ωB97X-D3(BJ) predicts that the transition state of the gas-phase protolysis NbH3Cp2 + HCOOH → NbH2(HCOO)Cp2 + H2 (singlet-state reaction) has a distance between the Nb and H atoms of the bond being broken of 2.46 Å, a Mayer bond order of the scissile niobium–hydrogen bond of 0.19, a distance between the H and O atoms of the bond being broken of 1.91 Å, a Mayer bond order of the scissile hydrogen–oxygen bond of 0.00, a Nb-O distance (forming bond) of 2.70 Å and a Mayer bond order of the forming Nb-O bond of 0.26.